DFT results

We ran r2SCAN molecular dynamics on the recoil ejection of SiBr from the surface of (100) silicon substrate, originally bare with buckled dimers in a p(2×2) pattern, that has taken up 6.8 × 10¹⁴ Br atoms cm⁻² (SiBr group with 3 Si–Si bonds to the solid and its Si at 2.10 Å below the outermost atom, launched as a whole with 16.57 eV along the outward normal, 1.18 nm² surface cell, T = 0 K, single trajectory) and found that its out-of-plane translational kinetic energy of the SiBr group at time 81.56 fs is 7.37 eV, its out-of-plane translational kinetic energy of the SiBr group at time 95.44 fs is 6.94 eV, its out-of-plane translational kinetic energy of the SiBr group at time 107.73 fs is 6.73 eV and its out-of-plane translational kinetic energy of the SiBr group at time 122.6 fs is 6.62 eV.